DFT results

Task: estimate the r2SCAN result for rock-salt LiCl (space group Fm-3m).
Answer: magnetic moment per atom 0.0 μ_B/atom

Q: What does PBE give for Cs2Pd3Se4 (space group Fmmm)?
A: The magnetic moment per atom is 0.0 μ_B/atom.

Task: estimate the r2SCAN result for Na2IrP (space group P4/nmm).
Answer: magnetic moment per atom 0.0 μ_B/atom

Task: estimate the r2SCAN+rVV10 result for SrCuIO6 (space group P312).
Answer: magnetic moment per atom 0.0 μ_B/atom

Q: What does r2SCAN give for LiTaTeO6 (space group R3)?
A: The magnetic moment per atom is 0.0 μ_B/atom.

Task: estimate the r2SCAN result for Ba3TiS5 (space group I4/mcm).
Answer: magnetic moment per atom 0.0 μ_B/atom

Task: estimate the r2SCAN result for CeAu4Bi (space group P63mc) (remark: the magnetic order is undecided).
Answer: magnetic moment per atom 0.0 μ_B/atom

Q: What does PBE give for Sc2Ir5BeB2 (space group P4/mbm)?
A: The magnetic moment per atom is 0.0 μ_B/atom.

Task: estimate the r2SCAN result for VMnFe4Si2 (space group P4/mmm).
Answer: magnetic moment per atom 0.0 μ_B/atom

Task: estimate the r2SCAN+rVV10 result for RbMn3CrO8 (space group P2/m) (remark: the magnetic order is undecided).
Answer: magnetic moment per atom 0.5 μ_B/atom

Q: What does PBE give for Lu2MgO4 (space group Fd-3m)?
A: The magnetic moment per atom is 0.0 μ_B/atom.

Task: estimate the PBE result for B2 GdCu.
Answer: magnetic moment per atom 0.0 μ_B/atom

Task: estimate the r2SCAN+rVV10 result for Ti6Fe2Zn (space group I4/mmm).
Answer: magnetic moment per atom 0.0 μ_B/atom

Task: estimate the r2SCAN+U result for ordered Ba0.5Sr0.5MnO3 (space group Fm-3m).
Answer: magnetic moment per atom 0.0 μ_B/atom

Task: estimate the r2SCAN+rVV10 result for ordered K0.5Na1.5O (space group R-3m).
Answer: magnetic moment per atom 0.0 μ_B/atom

Task: estimate the r2SCAN result for Na2TlGa (space group F-43m).
Answer: magnetic moment per atom 0.0 μ_B/atom

Q: What does r2SCAN give for SrNiPt3B (space group P6/mmm)?
A: The magnetic moment per atom is 0.0 μ_B/atom.

Q: What does PBE give for SrAgAs (space group P63/mmc)?
A: The magnetic moment per atom is 0.0 μ_B/atom.

Q: What does PBE give for CuScZrSe4 (space group Imma)?
A: The magnetic moment per atom is 0.0 μ_B/atom.

Task: estimate the r2SCAN+rVV10 result for CsHg3Cl5 (space group I4mm).
Answer: magnetic moment per atom 0.0 μ_B/atom

Q: What does r2SCAN+rVV10 give for Th6Pb2C (space group I4/mmm) (remark: the magnetic order is undecided)?
A: The magnetic moment per atom is 0.1 μ_B/atom.

Task: estimate the r2SCAN result for Na2PdF4 (space group P2_1/c).
Answer: magnetic moment per atom 0.0 μ_B/atom

Q: What does r2SCAN give for LuNiAl (space group P-62m)?
A: The magnetic moment per atom is 0.0 μ_B/atom.

Task: estimate the r2SCAN result for Mn3Zn2 (space group I4/mmm).
Answer: magnetic moment per atom 0.0 μ_B/atom